r2SCAN on r2SCAN+rVV10 geometries run on clean a-Al2O3 slab, surface O atom (bonded to 3 Al; 2.8 Å below the adsorbate-free surface's top heavy atom) beside intact adsorbed pyridine, coverage 0.90 per nm² (remark: one small patch, and a learned potential made the glass; a bond of the surface opens) finished: Bader effective charge of oxygen in the ground state = -1.66 e, net Bader charge of the core-ionized oxygen atom, core-hole charge included = -0.94 e
r2SCAN+rVV10//rev-vdW-DF2 run on the reaction CCCH2CH2C(O)O* + O* → CCCH2CHC(O)O* + OH* on Ir(100) (remark: the same calculation in rev-vdW-DF2 missed its lab check; the barrier may be too low, as DFT didn't follow the whole path) finished: Ea relative to separately adsorbed reactants = 1.26 eV
B3LYP-D4/C-PCM run on acidic Si-O hydrolysis of SiF3-OTi(OH)3 (Ti silicate cluster) with H3O⁺(aq), 3 further explicit waters, etchant at 1 mol/L, associative path (remark: this method missed its lab check; the metal has fewer neighbors than in many solids, so may react far more easily than its film; the metal may hold too few waters; forms with a further bridge, which can be much lower, were left out) finished: G(top) − G(bottom) at 25 °C for the two points that set the ωB97M-V barrier = 41.1 kJ/mol
transition-state theory with Eckart tunneling on ωB97M-V//ωB97X-D3(BJ) run on the gas-phase ligand exchange B(CH2CH3)(CH3)2 + Zn(C2H5)2 → B(CH2CH3)2(CH3) + Zn(C2H5)(CH3) (remark: not checked against measurements) finished: log10(k∞/cm³ molecule⁻¹ s⁻¹) at 100 °C = -19.3, log10(k∞/cm³ molecule⁻¹ s⁻¹) at 200 °C = -18.7, log10(k∞/cm³ molecule⁻¹ s⁻¹) at 300 °C = -18.3, log10(k∞/cm³ molecule⁻¹ s⁻¹) at 400 °C = -18.0
r2SCAN on HSE06 geometries run on zircon (O4SiZr), complex of a La-for-Zr substitution and an O vacancy, charge -2, spin 1/2, about Cs symmetry, nucleus: Zr with 7 O at 2.13 to 2.32 Å, with the most spin (remark: not checked against measurements) finished: ⁹¹Zr nuclear quadrupole coupling constant (NQCC) = 21.6 MHz
r2SCAN+rVV10 run on bare monoclinic-phase HfO2 (001) substrate, surface O atom (bonded to 2 Hf, and to Mo of the adsorbate; 0.5 Å above the adsorbate-free surface's top heavy atom) beside reacted MoF6 (split into F4Mo (on Hf and O) and 2 × F (on Hf)), coverage 0.95 per nm² (remark: the surface is metastable, as it has a lower form; other products may be lower) finished: shortest O–Hf bond length = 2.29 Å, largest bond length d(O–Hf) = 2.38 Å, d(O–Mo_ads) = 1.77 Å
RPBE//r2SCAN+rVV10 run on otherwise clean Ge(001)-2×1, reaction Si2H5* → SiH(SiH3)* + H* (decomposition of an adsorbed fragment; the group's H moves to a surface Ge atom that is bonded to its site, and its Si atom bonds to a surface Ge atom that is bonded to its site) at neighbouring atoms of two dimers in one row (Ge-Si2H5 and Ge-H), 2.56 nm² cell (remark: r2SCAN+rVV10 missed its lab check on barriers; a state with two lone dangling bonds may have a lower, spin-polarized form) finished: activation energy (largest minimum-to-saddle rise) = 0.65 eV, reverse barrier = 0.38 eV
HSE06-D3(BJ)//r2SCAN+rVV10 run on (101)-oriented alpha-cristobalite SiO2 with a silanol number of 4.9 OH/nm2 (all single silanols), reaction O-H* + ZrCp(NMe2)3 → O-Zr(NMe2)3* + CpH (first ligand exchange), 1.63 nm² cell finished: calculated initial band gap Eg of the thin slab with its surface states = 7.75 eV, highest occupied orbital energy E_HOMO of the unreacted slab (vacuum level at zero) = -9.20 eV, lowest unoccupied eigenvalue of the slab prior to the step (E_vac = 0) = -1.44 eV, calculated gap between the highest occupied and lowest unoccupied levels of the thin slab at the transition state (surface states included) = 4.53 eV
harmonic transition-state theory on optB88-vdW//rev-vdW-DF2 run on the reaction CH3CH2OH* → CH2CH2OH* + H* on Ru(0001) precovered with 4.9 C2H5 per nm², 1.02 nm² cell (remark: the same calculation in rev-vdW-DF2 missed its lab check on clean surfaces' barriers; the layer has a lower arrangement that the search missed; the search may have missed a lower arrangement of the layer) finished: log10 of the forward rate constant in s⁻¹ at 200 °C = 2.1, log10 of the forward rate constant in s⁻¹ at 300 °C = 3.8, log10 of the forward rate constant in s⁻¹ at 400 °C = 5.0, base-10 logarithm of the per-site reverse rate constant in s⁻¹ at 300 °C and unit coverages = 5.9, common logarithm of the reaction probability per surface collision from the gas phase at 300 °C, layer blocking not included = -7.6
PBE0-D3(BJ)//ωB97X-D3(BJ) run on gas-phase dissociative electron attachment e⁻ + ScH(NEtMe)2 → Sc(NEtMe)2⁻ + H (remark: not checked against measurements) finished: thermochemical threshold Eth(0 K) = 2.55 eV
transition-state theory on rev-vdW-DF2 with r2SCAN+rVV10's prefactor run on a single Ti adatom on bare InP(110) (remark: the same calculation in r2SCAN+rVV10 missed its lab check on barriers; the adatom is metastable, as it's lower once it enters or rearranges the surface; it lies within the top layers, so is no ordinary adatom; assumes that the spin changes freely along the path) finished: adatom hop rate per path along the easy diffusion direction at 25 °C = 3.3e-11 s⁻¹, adatom hop rate per path along the easy diffusion direction at 100 °C = 1.7e-06 s⁻¹, adatom hop rate per path along the easy diffusion direction at 250 °C = 0.42 s⁻¹, adatom hop rate per path along the easy diffusion direction at 400 °C = 400 s⁻¹
rev-vdW-DF2 run on GaSe-like AlS monolayer supported on a polar α-In2Se3-like Ga2S3 monolayer, 1×1 on 1×1 cells, the polar layer strained to fit, the polar layer's dipole away from GaSe-type AlS, which lies on its sixfold side (remark: not checked against measurements) finished: calculated energy gap = 1.24 eV